Simulation summary

DFT-r2SCAN predicts that the (211) surface of ZrZn3 (Pm-3m) has a surface energy σ of 1.63 J/m^2.
DFT-r2SCAN gives the (001) surface plane of orthorhombic MnIrSi (Pnma) a surface energy σ of 2.04 J/m^2.
DFT-r2SCAN gives the (121) surface of MnTaNbO6 (P21212) a surface energy σ of 1.12 J/m^2.
r2SCAN+rVV10 gives the (0001) surface plane of CdI2-type HfTe₂ a surface energy σ of 0.17 J/m^2.
r2SCAN+rVV10 gives the (021) surface plane of monoclinic NaHSO₄·H₂O (Cc) a surface energy σ of 0.38 J/m^2.
DFT-r2SCAN gives the (112̄1) surface plane of hexagonal Sc₃Mg₃Pt₂ (P6̄2m) a surface energy σ of 1.13 J/m^2.
DFT-r2SCAN gives the (101̄1) surface plane of hexagonal SrPt₃Cu₂ (P6/mmm) a surface energy σ of 1.61 J/m^2.
DFT-r2SCAN predicts that the (301) surface plane of tetragonal Ni₈Si (I4/mmm) has a surface energy σ of 2.08 J/m^2.
DFT-r2SCAN predicts that the (112̄3) surface plane of rhombohedral Ba₃Bi₂O₈ (R3̄m) has a surface energy σ of 0.51 J/m^2.
DFT-r2SCAN predicts that the (202̄3) surface plane of hexagonal Ti₂MnFe₃ (P6₃/mmc) has a surface energy σ of 2.55 J/m^2.
r2SCAN+rVV10 predicts that the (100) surface plane of cubic perovskite BaTiO₃ has a surface energy σ of 1.36 J/m^2.
r2SCAN+rVV10 predicts that the (210) surface of Cu2In2Te3S (C2) has a surface energy σ of 0.53 J/m^2.